Simulation summary

compound  case  method  remark  result
gaseous InCl2(PMe3)  name: dichloro(trimethylphosphine)indium  ωB97M-V//ωB97X-D3(BJ)  not checked against measurements  adiabatic electron affinity 2.56 eV
gaseous Hf(OiPr)4  name: tetraisopropoxohafnium  PBE0-D3(BJ)//ωB97X-D3(BJ)  not checked against measurements; the ion is at best metastable  adiabatic electron affinity -0.68 eV; anion vertical detachment energy 1.53 eV
gaseous Si(iBu)Cl2  name: dichloro(isobutyl)silicon  CCSD(T)//ωB97X-D3(BJ)  -  adiabatic electron affinity 2.25 eV
gaseous RuMeF  name: fluoro(methyl)ruthenium  PBE0-D3(BJ)//ωB97X-D3(BJ)  not checked against measurements; a structure keeps a stray imaginary mode  adiabatic electron affinity 1.63 eV; anion vertical detachment energy 1.70 eV